Relaxed structures from a DFT study of Fe on Al's site at the Al core of the 90° Shockley partial in AlAs (F-43m)

They can include metastable forms and reference structures, such as a clean host or a free molecule. Learned potentials proposed many of the starting structures, and made any amorphous part.

The defect in the dipole's cell (Al287As288Fe, charge +1, net moment 4 μB), relaxed in r2SCAN:
576
Lattice="19.6482 -19.728 0.0167 22.0094 19.728 -0.0284 0 0 16.0645" pbc="T T T"
As 20.448 -16.854 0.014
Al 22.746 -16.021 0.02
As 15.683 -13.562 0.013
As 22.637 -13.56 0.011
Al 18.01 -12.737 0.013
As 10.989 -10.272 0.025
As 17.98 -10.273 0.008
Al 20.303 -9.453 0.006
As 20.341 -6.989 0.003
As 27.229 -6.994 0.001
Al 22.66 -6.161 0.001
Al 29.539 -6.212 0.021
Al 8.64 -6.103 0.019
As 36.284 -3.797 -0.006
As 29.606 -3.744 0.017
As 8.578 -3.626 0.021
Al 3.835 -2.861 0.017
Al 1.127 0.42 0.018
As 35.477 2.83 0.011
As 7.651 2.906 -0.006
As 21.177 2.874 -0.009
Al 16.621 3.711 -0.01
Al 23.513 3.717 -0.009
Al 37.805 3.705 -0.011
As 30.649 6.115 0.04
As 16.715 6.161 0.002
As 23.63 6.175 -0.002
Al 19.023 6.981 -0.003
Al 25.962 6.995 0.005
Al 32.988 6.967 0.006
As 12.158 9.433 -0.01
As 19.057 9.437 0.005
As 26.006 9.461 0.002
Al 14.461 10.222 0.027
Al 21.361 10.275 -0.003
Al 28.335 10.292 0.014
As 21.329 12.738 -0.007
As 28.324 12.766 -0.002
Al 16.726 13.483 -0.002
Al 23.638 13.567 -0.009
As 23.531 16.028 -0.02
Al 18.892 16.828 -0.021
As 3.474 -0.414 0.081
Al 8.147 0.474 0.086
Al 13.849 0.585 0.117
Al 30.632 3.633 0.1
As 14.434 12.667 0.074
Al 31.924 -3.019 0.231
As 32.48 -0.611 0.746
Fe 11.373 0.642 1.629
As 34.782 -0.618 1.751
As 12.253 -3.612 1.891
As 28.847 -0.472 1.94
Al 24.358 0.43 1.93
As 16.985 -16.846 2.015
Al 19.299 -16.016 2.021
As 19.178 -13.559 2.018
As 26.068 -13.516 1.996
Al 14.481 -12.768 2.022
Al 21.488 -12.737 2.017
As 14.478 -10.287 2.017
As 21.453 -10.277 2.012
As 28.337 -10.264 1.999
Al 16.814 -9.454 2.018
Al 30.653 -9.517 2.01
Al 9.827 -9.409 2.036
Al 23.758 -9.447 2.012
As 30.645 -7.084 2.015
As 16.857 -6.983 2.019
As 23.79 -6.989 2.007
As 9.841 -6.915 2.028
Al 19.195 -6.166 2.012
Al 26.098 -6.181 2.005
Al 12.193 -6.095 1.965
As 5.061 -3.659 2.03
As 19.327 -3.702 2.012
As 26.196 -3.719 1.998
Al 35.154 -3.05 2.019
Al 21.667 -2.863 1.999
Al 28.502 -2.931 2.015
Al 14.667 -2.848 1.98
As 15.075 -0.404 2.002
As 22.001 -0.411 1.979
Al 4.699 0.431 2.049
Al 17.427 0.417 1.982
Al 39.334 0.431 1.971
As 4.244 2.871 2.006
As 17.723 2.865 1.996
As 24.682 2.879 1.988
As 10.936 2.983 1.963
Al 34.199 3.583 2.022
Al 20.042 3.701 1.996
Al 27.052 3.682 2
Al 6.498 3.768 1.982
Al 13.211 3.803 2.01
As 34.149 6.079 2.005
As 13.285 6.233 2.008
As 20.162 6.159 2.005
As 27.135 6.151 2.008
Al 8.711 7.027 1.964
Al 15.597 6.985 2.015
Al 22.476 6.999 2.005
As 15.611 9.428 2.031
As 29.513 9.446 2.023
As 22.521 9.461 2.006
Al 17.908 10.25 2.014
Al 24.84 10.293 2.008
As 17.872 12.705 2.016
As 24.822 12.759 2.002
Al 20.163 13.546 2.002
Al 27.146 13.601 2.007
As 20.048 16.006 1.988
Al 22.337 16.849 1.985
As 22.007 19.304 1.986
Al 32.936 -6.306 2.124
Al 7.39 -2.782 2.063
Al 29.482 6.96 2.051
As 7.114 -0.324 2.164
As 31.764 2.782 2.155
As 32.894 -3.87 2.268
Al 31.078 0.413 2.477
As 11.777 -0.423 3.778
As 38.126 -0.425 3.921
Al 27.696 0.418 3.895
Al 35.746 0.416 3.888
As 20.452 -16.854 4.026
Al 22.751 -16.024 4.032
As 15.681 -13.571 4.025
As 22.633 -13.568 4.025
Al 18.008 -12.744 4.024
Al 24.927 -12.737 4.021
As 10.991 -10.282 4.037
As 17.982 -10.281 4.021
As 24.885 -10.286 4.018
Al 20.303 -9.458 4.019
Al 27.186 -9.487 4.011
Al 13.319 -9.417 4.019
As 20.344 -6.996 4.014
As 27.185 -7.048 4.014
As 13.342 -6.927 4.002
Al 29.501 -6.337 4.023
Al 22.659 -6.162 4.012
Al 15.697 -6.128 4.021
Al 8.684 -6.026 4.043
As 29.492 -3.917 4.007
As 36.29 -3.773 4.048
As 15.793 -3.653 4.025
As 22.785 -3.702 4.005
Al 3.809 -2.87 4.027
Al 18.175 -2.86 4.012
Al 25.102 -2.876 4.002
Al 11.179 -2.803 3.96
As 3.48 -0.415 4.008
As 18.495 -0.408 4.028
As 25.392 -0.42 3.97
Al 1.149 0.422 3.995
Al 20.865 0.422 3.998
As 28.207 2.841 4.03
As 14.315 2.878 3.985
As 21.184 2.872 3.999
As 35.456 2.857 4.01
As 7.56 3.018 4.018
Al 16.616 3.696 4.013
Al 23.52 3.709 3.996
Al 37.801 3.696 3.989
Al 9.842 3.828 3.999
As 16.717 6.15 4.021
As 23.638 6.173 4.007
As 9.849 6.262 3.975
Al 12.151 7.028 4.015
Al 19.022 6.975 4.015
Al 25.97 6.999 4.012
Al 32.99 6.955 4.02
As 19.055 9.431 4.018
As 12.15 9.461 4.017
As 26.019 9.471 4.012
Al 14.466 10.21 4.047
Al 21.357 10.271 4.015
Al 28.351 10.314 4.023
As 21.323 12.731 4.009
As 28.361 12.801 4.012
Al 16.727 13.498 4.032
Al 23.63 13.56 4.006
As 23.513 16.019 3.994
Al 18.889 16.849 3.986
As 8.709 -3.509 4.053
Al 14.046 0.421 4.063
As 30.645 6.108 4.082
As 14.452 12.645 4.09
Al 30.619 3.626 4.151
Al 31.703 -3.043 4.27
Al 8.053 0.623 4.296
As 31.186 -0.624 4.805
Al 10.353 0.613 5.448
As 28.871 -0.617 5.777
As 34.814 -0.482 5.929
Al 39.316 0.419 5.938
As 16.964 -16.856 6.027
Al 19.285 -16.028 6.033
As 19.168 -13.568 6.035
As 26.059 -13.519 6.045
Al 14.516 -12.731 6.034
Al 21.481 -12.745 6.034
As 14.495 -10.262 6.022
As 21.444 -10.285 6.03
As 28.335 -10.261 6.023
Al 23.749 -9.456 6.023
Al 30.647 -9.496 6.045
Al 9.828 -9.415 6.045
Al 16.828 -9.444 6.026
As 16.869 -6.979 6.015
As 23.774 -7.001 6.024
As 9.842 -6.923 6.044
Al 19.203 -6.162 6.019
Al 26.082 -6.209 6.024
Al 12.191 -6.084 6.03
As 26.155 -3.757 6.02
As 5.011 -3.706 6.03
As 19.334 -3.701 6.009
As 12.251 -3.597 6.038
Al 28.465 -3.037 6.004
Al 21.671 -2.864 6.012
Al 35.132 -2.946 6.038
Al 7.32 -2.817 6.042
As 22.003 -0.413 5.999
Al 24.331 0.442 5.99
As 4.214 2.874 6.035
As 10.977 2.948 5.955
As 17.739 2.864 6.016
As 24.665 2.889 6.012
Al 13.259 3.747 6
Al 20.055 3.696 6.011
Al 27.022 3.704 6.015
Al 6.48 3.761 6.048
As 13.288 6.193 6.006
As 20.168 6.157 6.02
As 27.126 6.167 6.027
As 34.197 6.157 6.028
Al 8.705 7.026 5.995
Al 15.593 6.979 6.032
Al 22.481 6.99 6.017
As 22.518 9.451 6.02
As 29.508 9.458 6.038
Al 17.911 10.241 6.027
Al 24.835 10.275 6.02
As 17.882 12.691 6.028
As 24.803 12.737 6.014
Al 20.165 13.554 6.015
Al 27.122 13.566 6.015
As 20.048 16.017 5.998
Al 22.338 16.857 6
As 22.025 19.316 5.973
As 30.643 -7.059 6.052
Al 32.946 -6.298 6.11
Al 14.657 -2.804 6.059
As 6.753 -0.416 6.114
Al 4.481 0.414 6.072
Al 17.365 0.419 6.061
Al 34.278 3.693 6.054
Al 29.47 6.98 6.066
As 15.611 9.424 6.052
As 32.913 -3.857 6.197
As 14.985 -0.354 6.175
As 31.943 2.833 6.175
Al 32.598 0.455 6.49
As 10.206 -0.422 7.712
Al 10.838 -2.802 7.946
As 25.54 -0.412 7.944
Al 27.929 0.423 7.911
Al 35.974 0.396 7.89
As 20.433 -16.857 8.047
As 15.684 -13.564 8.046
As 22.631 -13.561 8.044
Al 18.011 -12.738 8.045
Al 24.916 -12.696 8.038
As 17.98 -10.273 8.039
As 24.896 -10.246 8.035
Al 20.303 -9.451 8.038
Al 13.327 -9.442 8.035
Al 27.203 -9.443 8.028
As 13.372 -6.969 8.012
As 20.34 -6.987 8.033
As 27.228 -6.991 8.034
Al 15.719 -6.156 8.028
Al 22.659 -6.157 8.031
As 36.285 -3.796 8.026
As 15.852 -3.698 8.019
As 22.788 -3.691 8.025
As 29.606 -3.743 8.049
Al 3.819 -2.867 8.048
Al 18.21 -2.872 8.025
Al 25.111 -2.86 8.02
As 18.578 -0.429 8.009
As 38.282 -0.434 7.981
Al 20.893 0.425 8.003
As 35.478 2.829 8.044
As 7.625 2.878 8.021
As 21.19 2.876 8.022
As 28.234 2.862 8.003
As 14.406 3.021 8.017
Al 23.519 3.716 8.022
Al 37.807 3.703 8.022
Al 9.873 3.779 7.964
Al 16.689 3.764 8.027
As 9.85 6.221 7.988
As 16.755 6.204 8.037
As 23.632 6.173 8.03
Al 12.155 6.994 8.014
Al 19.051 7.007 8.031
Al 25.962 6.988 8.037
Al 32.988 6.965 8.038
As 12.155 9.431 8.022
As 19.069 9.457 8.038
As 25.999 9.451 8.034
Al 21.369 10.285 8.029
Al 28.327 10.274 8.047
As 21.328 12.744 8.026
As 28.301 12.74 8.03
Al 16.726 13.484 8.03
Al 23.635 13.567 8.023
As 23.518 16.025 8.012
Al 18.894 16.829 8.012
Al 22.729 -16.022 8.052
As 10.99 -10.275 8.057
Al 29.539 -6.211 8.054
Al 8.612 -6.137 8.053
As 8.52 -3.679 8.056
As 3.447 -0.42 8.115
Al 1.11 0.416 8.053
Al 7.921 0.404 8.087
Al 30.631 3.632 8.132
As 30.648 6.114 8.072
Al 14.458 10.222 8.06
As 14.434 12.668 8.107
Al 31.925 -3.018 8.264
Al 13.973 0.623 8.266
As 32.481 -0.61 8.779
Al 11.651 0.618 9.374
As 34.784 -0.618 9.784
As 12.265 -3.592 9.89
As 26.062 -13.523 10.027
As 14.48 -10.29 10.047
As 21.452 -10.277 10.045
As 28.334 -10.265 10.029
Al 16.816 -9.455 10.049
Al 30.65 -9.516 10.041
Al 23.757 -9.444 10.045
As 30.644 -7.083 10.047
As 16.86 -6.985 10.048
As 23.787 -6.986 10.039
Al 19.196 -6.163 10.043
Al 26.095 -6.177 10.038
Al 12.196 -6.078 9.986
As 19.331 -3.699 10.043
As 26.193 -3.715 10.03
Al 21.669 -2.859 10.031
Al 28.5 -2.93 10.047
Al 14.703 -2.825 10.007
As 28.843 -0.47 9.971
As 22.01 -0.407 10.013
Al 17.545 0.411 10.046
Al 24.362 0.432 9.964
Al 39.34 0.43 10.012
As 4.224 2.867 10.037
As 10.967 2.938 9.956
As 17.766 2.87 10.034
As 24.685 2.881 10.023
Al 20.068 3.708 10.036
Al 27.054 3.683 10.035
Al 6.481 3.758 9.999
Al 13.23 3.805 9.997
As 34.149 6.078 10.038
As 13.295 6.238 10.035
As 20.177 6.166 10.039
As 27.136 6.151 10.042
Al 8.705 7.026 9.988
Al 15.604 6.994 10.043
Al 22.486 7.002 10.039
As 22.523 9.463 10.04
Al 17.911 10.256 10.047
Al 24.84 10.29 10.041
As 17.874 12.71 10.049
As 24.814 12.754 10.035
Al 20.164 13.55 10.036
Al 27.135 13.589 10.04
As 20.049 16.009 10.023
Al 22.338 16.851 10.022
As 22.018 19.307 10.038
As 16.985 -16.847 10.052
Al 19.299 -16.017 10.059
As 19.177 -13.56 10.053
Al 14.481 -12.771 10.054
Al 21.487 -12.737 10.052
Al 9.829 -9.409 10.069
As 9.845 -6.916 10.056
As 5.037 -3.674 10.063
Al 35.155 -3.05 10.052
Al 7.361 -2.802 10.095
As 15.275 -0.428 10.065
Al 4.649 0.423 10.1
Al 34.199 3.582 10.055
Al 29.483 6.959 10.084
As 15.614 9.436 10.063
As 29.514 9.445 10.056
Al 32.936 -6.306 10.156
As 7.026 -0.353 10.226
As 31.763 2.783 10.187
As 32.894 -3.87 10.3
Al 31.076 0.413 10.508
As 11.813 -0.409 11.663
Al 27.695 0.419 11.929
Al 35.745 0.416 11.922
As 24.885 -10.286 12.049
Al 27.185 -9.486 12.041
Al 13.32 -9.417 12.046
As 20.344 -6.995 12.048
As 27.184 -7.047 12.046
As 13.346 -6.928 12.021
Al 22.658 -6.16 12.046
As 29.491 -3.916 12.038
As 22.784 -3.7 12.039
Al 18.188 -2.86 12.048
Al 25.101 -2.874 12.036
Al 11.202 -2.778 11.953
As 25.391 -0.418 12.008
As 38.126 -0.425 11.957
Al 14.09 0.396 12.019
As 14.318 2.866 11.988
As 21.195 2.876 12.045
As 35.456 2.857 12.043
As 7.56 3.011 12.032
Al 16.615 3.693 12.026
Al 23.527 3.713 12.036
Al 37.801 3.697 12.024
Al 9.845 3.813 11.964
As 16.72 6.149 12.047
As 23.642 6.176 12.044
As 9.852 6.251 11.989
Al 12.15 7.029 12.031
Al 19.024 6.975 12.043
Al 25.974 7.002 12.047
As 19.056 9.432 12.05
As 12.149 9.462 12.048
As 26.022 9.474 12.046
Al 21.359 10.272 12.047
As 21.324 12.733 12.044
As 28.366 12.806 12.042
Al 23.632 13.562 12.041
As 23.516 16.022 12.031
Al 18.889 16.85 12.021
As 20.456 -16.854 12.066
Al 22.756 -16.026 12.071
As 15.681 -13.571 12.058
As 22.634 -13.569 12.06
Al 18.008 -12.743 12.058
Al 24.928 -12.738 12.051
As 10.992 -10.281 12.07
As 17.982 -10.28 12.054
Al 20.303 -9.457 12.052
Al 29.5 -6.336 12.055
Al 15.702 -6.136 12.053
Al 8.69 -6.019 12.066
As 36.291 -3.773 12.082
As 15.809 -3.666 12.053
As 8.725 -3.501 12.069
Al 3.814 -2.869 12.066
As 3.503 -0.413 12.097
As 18.56 -0.414 12.102
Al 1.163 0.423 12.055
Al 20.907 0.423 12.056
As 28.207 2.841 12.065
As 30.645 6.109 12.116
Al 32.99 6.955 12.053
Al 14.466 10.211 12.078
Al 28.354 10.318 12.055
As 14.452 12.646 12.124
Al 16.727 13.498 12.066
Al 30.619 3.627 12.184
Al 31.702 -3.043 12.302
Al 8.057 0.616 12.297
As 31.184 -0.624 12.835
Al 10.411 0.649 13.323
As 28.872 -0.617 13.81
Al 12.198 -6.093 14.048
As 19.337 -3.705 14.049
As 12.264 -3.608 14.035
Al 28.465 -3.038 14.036
As 34.81 -0.482 13.96
Al 24.341 0.442 14.036
Al 39.314 0.42 13.974
As 17.714 2.862 14.048
As 10.954 2.973 13.953
Al 20.041 3.695 14.048
Al 13.233 3.753 13.974
As 13.286 6.195 14.027
Al 8.714 7.023 14.011
As 24.814 12.746 14.047
Al 20.165 13.553 14.049
Al 27.137 13.58 14.046
As 20.05 16.016 14.033
Al 22.341 16.857 14.037
As 22.022 19.315 14.017
As 16.966 -16.855 14.062
Al 19.288 -16.027 14.069
As 19.169 -13.567 14.069
As 26.068 -13.517 14.075
Al 14.515 -12.729 14.066
Al 21.482 -12.745 14.067
As 14.494 -10.259 14.054
As 21.445 -10.285 14.062
As 28.338 -10.263 14.05
Al 23.75 -9.456 14.055
Al 30.649 -9.496 14.075
Al 9.83 -9.411 14.077
Al 16.828 -9.445 14.06
As 30.643 -7.058 14.084
As 16.869 -6.982 14.052
As 23.774 -7.002 14.055
As 9.846 -6.916 14.071
Al 32.945 -6.297 14.142
Al 19.204 -6.165 14.055
Al 26.083 -6.21 14.056
As 26.156 -3.758 14.052
As 5.039 -3.688 14.063
Al 21.675 -2.866 14.051
Al 35.13 -2.946 14.071
Al 7.36 -2.809 14.068
Al 14.663 -2.834 14.077
As 22.019 -0.417 14.059
Al 4.571 0.422 14.141
Al 17.363 0.418 14.092
As 4.239 2.875 14.071
As 24.669 2.89 14.051
Al 27.025 3.707 14.051
Al 34.277 3.694 14.086
Al 6.502 3.766 14.067
As 20.161 6.155 14.053
As 27.128 6.17 14.062
As 34.197 6.158 14.06
Al 15.59 6.976 14.053
Al 22.477 6.991 14.051
Al 29.472 6.984 14.1
As 15.61 9.421 14.083
As 22.519 9.454 14.054
As 29.51 9.463 14.071
Al 17.91 10.238 14.059
Al 24.839 10.282 14.054
As 17.883 12.688 14.061
As 32.911 -3.857 14.229
As 6.891 -0.392 14.22
As 14.953 -0.375 14.173
As 31.943 2.834 14.207
Al 32.595 0.455 14.521
As 10.647 -0.343 15.668
Al 27.935 0.423 15.946
Al 35.968 0.396 15.921
As 13.368 -6.966 16.045
Al 10.927 -2.806 15.978
As 25.549 -0.415 15.983
As 38.273 -0.436 16.01
Al 20.872 0.423 16.045
As 28.237 2.862 16.036
As 14.281 2.98 16.044
Al 9.888 3.808 15.985
As 9.858 6.241 16.018
Al 12.164 6.998 16.041
Al 24.923 -12.695 16.068
As 24.899 -10.247 16.065
Al 13.326 -9.44 16.067
Al 27.207 -9.448 16.058
Al 15.717 -6.159 16.063
As 15.842 -3.697 16.058
As 22.791 -3.696 16.061
Al 18.204 -2.88 16.06
Al 25.113 -2.862 16.054
As 18.54 -0.432 16.055
